DFT results

## the reaction MoCpN(CO)2* → MoCpN(CO)* + CO* on Mo(110)
r2SCAN+rVV10//rev-vdW-DF2 results
remark: this method puts whole depositions too far uphill
ΔE of reaction with adsorbates at infinite separation: 0.51 eV

## fluorosilicate glass (SiOF) with 7% F (modelled as Si36F8O68), reaction Si-F + H2 → Si-H + HF of one molecule with one Si-F bond, mean over 3 typical bonds
r2SCAN+rVV10 results
remark: this method missed its lab check on reaction energies; the glass is a bond-switching model
E(reacted glass) + E(gas-phase by-product) − E(pristine glass) − E(gas-phase reactant): 1.49 eV

## the reaction Si2H6* → SiH3SiH2* + H* on Ir(111) precovered with 3.1 acac per nm², 1.61 nm² cell, acac: acetylacetonate
r2SCAN+rVV10//rev-vdW-DF2 results
remark: not checked against measurements; it may split as it lands; the layer rearranges into a lower form than its reference; the layer rearranges into a higher form than its reference, and a lower one may exist; the layer has a lower arrangement that the search missed; the search may have missed a lower arrangement of the layer
ΔE of reaction with adsorbates at infinite separation: -1.92 eV

## reaction AlH(Me-amd)* → Al(Me-amd)* + H* on Al-terminated θ-CuAl2(001), Me-amd: N,N'-dimethylacetamidinate
rev-vdW-DF2 results
remark: this method puts whole depositions too far uphill
ΔE of reaction with adsorbates at infinite separation: 0.31 eV

## amorphous Si₃N₄ with surface densities of 4.3 NH₂ and 4.3 NH per nm², reaction N-H* + MoO2Cl2 → N-MoO2Cl* + HCl at a full inhibitor layer of 2,2,6,6-tetramethyl-3,5-heptanedione (enol) (bound by Hthd + NH2* → C11H19O2* + NH3; 1.7 per nm²), in-plane cell area 1.16 nm²
r2SCAN+rVV10 results
remark: not checked against measurements; its edge-sharing tetrahedra may be unusually reactive; one patch of a glass that a learned potential made; the slab has a lower form
energy of the separated products relative to the separated reactants: 0.97 eV

## SiH₃OC(CH₃)(CHC(CH₃)(O))(ads) → SiH₂OC(CH₃)(CHC(CH₃)(O))(ads) + H(ads) on Ni(111)
RPBE//rev-vdW-DF2 results
remark: not checked against measurements; a lower, chelated state may have been missed
ΔE of reaction with adsorbates at infinite separation: -0.87 eV

## decomposition of surface-bound O₃ to surface-bound O₂ and O on Ru(0001) already carrying 9.8 O adatoms per nm², slab cell with a surface area of 1.02 nm²
r2SCAN+rVV10//rev-vdW-DF2 results
remark: not checked against measurements; an adsorbed state may be short-lived; it may split as it lands
ΔE of reaction with adsorbates at infinite separation: -2.31 eV

## dissociation of adsorbed Mo(CO)₄ into adsorbed Mo(CO)₃ and CO on the Si-terminated Mo₃Si(110) surface
r2SCAN+rVV10//rev-vdW-DF2 results
remark: this method puts whole depositions too far uphill
ΔE of reaction with adsorbates at infinite separation: -0.82 eV

## scission of SiCl₃CH₃* into SiCl₂CH₃* and Cl* on the (011) face of IrSi terminated by Si (axes b < a < c)
rev-vdW-DF2 results
remark: not checked against measurements
ΔE of reaction with adsorbates at infinite separation: -1.59 eV

## bond scission of adsorbed CH₂N that gives CH₂* and N* on cobalt (0001)
r2SCAN+rVV10//rev-vdW-DF2 results
remark: not checked against measurements
ΔE of reaction with adsorbates at infinite separation: 0.65 eV

## Si(100)-(2×1), with one H on each dimer atom, reaction SiH2I2 → SiH2I* + I* (opening one of the surface's Si-Si bonds), 1.18 nm² cell
rev-vdW-DF2//r2SCAN+rVV10 results
remark: not checked against measurements
reaction energy with the products still adsorbed, referenced to the separated reactants: -0.33 eV

## decomposition of adsorbed CH₃CH to adsorbed CH₃ and adsorbed CH on the Rh(211) surface
RPBE//rev-vdW-DF2 results
remark: not checked against measurements
ΔE of reaction with adsorbates at infinite separation: -0.11 eV